Calculated properties

* Pt2S2SeTe (Cm), neutral S-on-Pt antisite (next to 3 S, 1 Se and 2 Te), 36-atom cell: HSE06+D3(BJ) density of states within about 0.4 eV of the Fermi level 0.103 states/eV per atom
* delta-AuSn, yttrium incorporated on the tin sublattice, doped with 25% yttrium: DFT (LDA) density of states within about 0.4 eV of the Fermi level 0.422 states/eV per atom
* MnFe2Si (Fm-3m): mBEEF density of states within about 0.4 eV of the Fermi level 0.712 states/eV per atom, spin polarisation near the Fermi level 98.79 %, largest spin moment on one atom 2.882 μB
* BaCuAlSi2 (I-4m2), Zn substituting for Si, 1 in 10: DFT-PBEsol density of states within about 0.4 eV of the Fermi level 0.239 states/eV per atom
* SrMg5Y4 (P4/mmm), hafnium incorporated on the yttrium sublattice (next to 8 Mg and 6 Y), site fraction 1/16: HSE12s density of states within about 0.4 eV of the Fermi level 0.821 states/eV per atom
* Sn2Pt3S3Se7 (P3m1): mBEEF density of states within about 0.4 eV of the Fermi level 0.103 states/eV per atom
* ordered InP0.5Sb0.5 (P-1), tellurium incorporated on the phosphorus sublattice (6-fold site), site fraction 1/9: AM05 density of states within about 0.4 eV of the Fermi level 0.342 states/eV per atom
* K3ScTa2O9 (P-3m1), neutral tantalum vacancy, 30 atoms per supercell: DFT-PBEsol density of states within about 0.4 eV of the Fermi level 0.535 states/eV per atom
* Hf6Al2N (Fm-3m), neutral N vacancy, 36-atom cell: r2SCAN+SOC density of states within about 0.4 eV of the Fermi level 0.716 states/eV per atom
* TiNb11 (P2/m): HSEsol density of states within about 0.4 eV of the Fermi level 1.200 states/eV per atom
* SrYZn2Ga2 (P-3m1): r2SCAN+SOC density of states within about 0.4 eV of the Fermi level 0.344 states/eV per atom
* ordered CoNi3Si0.5Ge1.5 (Pm): TASK density of states within about 0.4 eV of the Fermi level 0.553 states/eV per atom